tetragonal Ge1 V1 Zr1 [I4/mmm, #139] | r2SCAN meta-GGA | quadrupole coupling size (V): 1.30 MHz | highest NQR line (V): 0.259 MHz | field gradient Vzz (Ge): 0.23 ×10²¹ V/m² | field gradient's asymmetry (Ge): 0.00 | quadrupole coupling size (Ge): 1.08 MHz | highest NQR line (Ge): 0.179 MHz
tetragonal In6 La1 Mg1 [P4/mmm, #123] | r2SCAN meta-GGA | quadrupole coupling size (Mg): 3.38 MHz | highest NQR line (Mg): 1.02 MHz
InZrS2 [P-3m1] | r2SCAN meta-GGA | quadrupole coupling size (Zr): 8.50 MHz | highest NQR line (Zr): 2.55 MHz | field gradient Vzz (S): 1.69 ×10²¹ V/m² | field gradient's asymmetry (S): 0.00 | quadrupole coupling size (S): 2.84 MHz | highest NQR line (S): 1.42 MHz
orthorhombic Ga1 O8 Pa1 V2 [Cmmm, #65] | r2SCAN meta-GGA | quadrupole coupling size (V): 1.87 MHz | highest NQR line (V): 0.378 MHz